Simulation summary

Within r²SCAN+rVV10, the reaction C2H5* → H* + C2H4(g) (β-hydride elimination; the group's β H atom goes to a surface Al atom that is two bonds from its site) at two neighbouring top atoms (Al-C2H5 and Al-H) on H-terminated AlN(0001) apart from the reaction site (H on three top atoms in four, 1.00 nm² cell) is found to have a H–Al distance for the bond formed in the reaction, in the product of 1.58 angstrom.